First-principles data

Formula, Case, Functional, Length of the O–Si bond [Å]
α-cristobalite SiO2(101) with 4.9 Si-H per nm², surface O atom (bonded to 2 Si; 1.5 Å below the surface's top heavy atom; one of 4 alike), r²SCAN+rVV10, 1.62